Computed values

## baddeleyite (zirconium dioxide), O vacancy defect adjacent to a Nb dopant on a Zr site, charge 0, spin 1/2, on the O site with 4 Zr at a mean 2.21 Å, about C1 symmetry, nucleus: Zr with 7 O at 2.05 to 2.27 Å, 3.57 Å from the atom with the most spin
r2SCAN on HSE06 geometries results
remark: hardly checked against measurements for such a metal; the isotropic part is numerically unsure by about 3 MHz; the isotropic part lacks core polarization; in a test radical the isotropic part was over 25% off the all-electron value
isotropic hyperfine parameter a for zirconium-91: -4.29 MHz

## HZO (HfZrO₄) in #7, H interstitial adjacent to an Y dopant on a Hf site, polar orthorhombic phase, Hf and Zr in alternate (001) planes, charge +1, spin 1/2, about C1 symmetry, nucleus: Zr with 7 O at 2.06 to 2.24 Å, 2.16 Å from the atom with the most spin
PBEsol on HSE06 geometries results
remark: the isotropic part is numerically unsure by about 3 MHz; the isotropic part lacks core polarization
isotropic hyperfine parameter a for zirconium-91: 9.17 MHz